Calculated properties

At the r2SCAN level, Mg$_2$ZnGeO$_4$ in C2/m shows a lattice parameter a of 10.32 Å, a unit-cell edge length b of 3.058 Å, a c lattice constant of 5.364 Å, a mass density of 4.992 g/cc, a mean nearest-neighbour (NN) spacing of 2.116 Å and a conventional unit cell angle β of 99.86 deg. At the r2SCAN level, Cu3AlTe4 in I-42m (-1% uniaxial strain along [001]) shows a lattice parameter a of 5.933 Å, a c lattice constant of 11.87 Å, a mass density of 5.785 g/cc, a mean nearest-neighbour (NN) spacing of 2.558 Å, a d$_{min}$(Te–first shell) of 2.547 Å and a maximum distance from Te to its first-shell neighbors of 2.633 Å. At the r2SCAN level, V$_4$NiGaC$_2$ in P-6m2 shows a lattice parameter a of 2.883 Å, a c lattice constant of 12.54 Å, a mass density of 6.552 g/cc and a mean nearest-neighbour (NN) spacing of 2.159 Å. At the r2SCAN level, Ti4CoAl3 in Cm (-1% biaxial strain in the (001) plane) shows a lattice parameter a of 10.43 Å, a unit-cell edge length b of 2.992 Å, a c lattice constant of 9.081 Å, a mass density of 4.519 g/cc, a mean nearest-neighbour (NN) spacing of 2.602 Å and a d$_{min}$(Al–first shell) of 2.521 Å. According to r2SCAN, CrZnO$_2$ in R-3m has a lattice parameter a of 2.937 Å, a c lattice constant of 18.39 Å, a mass density of 5.419 g/cc and a mean nearest-neighbour (NN) spacing of 1.996 Å. According to r²SCAN+D3(BJ), ZrTaSn2Se8 in P2/m has a lattice parameter a of 9.093 Å, a unit-cell edge length b of 3.721 Å, a c lattice constant of 9.143 Å, a mass density of 6.149 g/cc, a mean nearest-neighbour (NN) spacing of 2.646 Å and a conventional unit cell angle β of 94.91 deg. According to r2SCAN, V$_3$GeN in Cmcm (+3.6% biaxial strain in the (001) plane) has a lattice parameter a of 3.138 Å, a unit-cell edge length b of 10.39 Å, a c lattice constant of 7.513 Å, a mass density of 6.492 g/cc, a mean nearest-neighbour (NN) spacing of 2.109 Å and a d$_{min}$(V–first shell) of 1.930 Å. Experiment gives unstrained AgAlO2 (R-3m) a = 2.89, c = 18.27 Å. At the HSE06 level, delafossite AgAlO$_2$ in R-3m (-2.4% uniaxial strain along [1-100]) shows a lattice parameter a of 2.842 Å, a c lattice constant of 18.37 Å, a mass density of 6.368 g/cc, a mean nearest-neighbour (NN) spacing of 1.943 Å, a d$_{min}$(Al–first shell) of 1.889 Å and a maximum distance from Al to its first-shell neighbors of 1.924 Å. At the r2SCAN level, Ga$_4$P$_2$AsSb in P3m1 (+3% biaxial strain in the (0001) plane) shows a lattice parameter a of 4.119 Å, a c lattice constant of 13.09 Å, a mass density of 4.640 g/cc, a mean nearest-neighbour (NN) spacing of 2.438 Å, a d$_{min}$(P–first shell) of 2.364 Å and a maximum distance from P to its first-shell neighbors of 2.481 Å. At the r2SCAN level, Ir7Hg in Fm-3m shows a lattice parameter a of 7.820 Å, a mass density of 21.48 g/cc, a mean nearest-neighbour (NN) spacing of 2.765 Å, a d$_{min}$(Hg–first shell) of 2.765 Å and a maximum distance from Hg to its first-shell neighbors of 2.765 Å. When CsPbBr3 (orthorhombic, Pnma) is measured, the density is 4.86 g/cm³. At the r2SCAN level, CsPbBr3 in P4/mbm shows a lattice parameter a of 8.217 Å, a c lattice constant of 6.040 Å, a mass density of 4.721 g/cc and a mean nearest-neighbour (NN) spacing of 3.145 Å. According to r2SCAN, YNi$_4$B in P6/mmm (-0.5% biaxial strain in the (0001) plane) has a lattice parameter a of 4.925 Å, a c lattice constant of 6.905 Å, a mass density of 7.657 g/cc, a mean nearest-neighbour (NN) spacing of 2.234 Å, a d$_{min}$(B–first shell) of 2.025 Å and a maximum distance from B to its first-shell neighbors of 2.025 Å. According to r2SCAN, Sn$_2$Si$_4$C$_5$Ge in Pmm2 (at 15 GPa) has a lattice parameter a of 3.220 Å, a unit-cell edge length b of 10.05 Å, a c lattice constant of 4.603 Å, a mass density of 5.378 g/cc, a mean nearest-neighbour (NN) spacing of 1.946 Å and a d$_{min}$(Ge–first shell) of 2.216 Å. According to HSE06, Ga$_2$B$_2$P$_3$Sb in R3m (+1.5% biaxial strain in the (0001) plane) has a lattice parameter a of 3.712 Å, a c lattice constant of 36.05 Å, a mass density of 4.352 g/cc, a mean nearest-neighbour (NN) spacing of 2.127 Å, a d$_{min}$(Ga–first shell) of 2.310 Å and a maximum distance from Ga to its first-shell neighbors of 2.349 Å. According to PBEsol, Cd$_3$Dy in I4/mmm (+1.2% uniaxial strain along [110]) has a lattice parameter a of 5.037 Å, a c lattice constant of 7.003 Å, a mass density of 9.341 g/cc, a mean nearest-neighbour (NN) spacing of 3.067 Å, a d$_{min}$(Dy–first shell) of 3.067 Å and a maximum distance from Dy to its first-shell neighbors of 3.067 Å. According to PBEsol, La$_3$LuCo$_4$Sn$_2$ in Amm2 (at 3 GPa) has a lattice parameter a of 3.922 Å, a unit-cell edge length b of 9.886 Å, a c lattice constant of 10.08 Å, a mass density of 9.048 g/cc, a mean nearest-neighbour (NN) spacing of 2.585 Å and a d$_{min}$(Sn–first shell) of 2.726 Å.